We ran PET-OMat-S (machine-learned potential) on wurtzite HgS in P63mc and found that its GH is 16.01 GPa, its E_Hill is 43.40 GPa, its elastic stiffness constant C11 is 72.08 GPa, its elastic stiffness constant C12 is 42.43 GPa, its elastic stiffness constant C13 is 34.64 GPa and its elastic stiffness constant C33 is 84.26 GPa.
When LaLu2Ni4Zn2 in C2/m is calculated with MACE-MPA-0 (machine-learned potential), the GH is 30.71 GPa, the E_Hill is 82.17 GPa, the VRH Poisson's ratio is 0.338, the vL (polycrystal) is 3.773 km/s, the speed of sound (shear waves, polycrystal) is 1.867 km/s and the θD^el is 238.5 K.